Crystal  Space group  Case  Method  Remark  Result
LuSi  Cmcm, #63  randomly distributed Si vacancies, 12% of Si sites, equivalent to 6.2 per 100 total lattice sites  r2SCAN on PBEsol geometries  -  estimated relative weight of Lu states in the Fermi-level PDOS 88 %; estimated relative weight of Si states in the Fermi-level PDOS 12 %
VSi2  P6222  randomly placed V vacancies, 5.8 per 100 lattice sites, or 17% of the V sites  r2SCAN on PBEsol geometries  -  estimated relative weight of V states in the Fermi-level PDOS 85 %; estimated relative weight of Si states in the Fermi-level PDOS 15 %
OsSi as a non-crystalline solid  -  generated by melt quenching  r2SCAN on PBEsol geometries  not fully relaxed; a learned potential made the glass  rough Os-derived fraction of the atom-projected DOS at the Fermi level 92 %; rough Si-derived fraction of the atom-projected DOS at the Fermi level 8 %
WC  P-6m2  randomly placed Cl atoms on C sites, 2.9 per 100 lattice sites, or 6% of the C sites  r2SCAN on PBEsol geometries  -  estimated relative weight of W states in the Fermi-level PDOS 98 %; estimated relative weight of C states in the Fermi-level PDOS 2 %; estimated relative weight of Cl states in the Fermi-level PDOS 0.0 %
Mo3Si  Pm-3n, #223  randomly distributed Mo vacancies, 16% of Mo sites, equivalent to 12.0 per 100 total lattice sites  r2SCAN on PBEsol geometries  -  estimated relative weight of Si states in the Fermi-level PDOS 3 %; estimated relative weight of Mo states in the Fermi-level PDOS 97 %
Ti36Al54C10 as a non-crystalline solid  -  generated by melt quenching  r2SCAN on PBEsol geometries  some light atoms bonded to each other; a learned potential made the glass  rough Ti-derived fraction of the atom-projected DOS at the Fermi level 89 %; rough Al-derived fraction of the atom-projected DOS at the Fermi level 9 %; rough C-derived fraction of the atom-projected DOS at the Fermi level 2 %
NZr  Fm-3m, #225  random distribution of Si on the Zr sublattice, 6% of Zr sites, equivalent to 2.9 per 100 total lattice sites  r2SCAN on PBEsol geometries  -  estimated relative weight of Zr states in the Fermi-level PDOS 81 %; estimated relative weight of N states in the Fermi-level PDOS 17 %; estimated relative weight of Si states in the Fermi-level PDOS 2 %
PtSi  Pnma, #62  anti-site disordering, long-range order parameter S = 0.90, with 1 fully ordered and 0 fully disordered  r2SCAN on PBEsol geometries  the perfect host distorts too  estimated relative weight of Si states in the Fermi-level PDOS 23 %; estimated relative weight of Pt states in the Fermi-level PDOS 77 %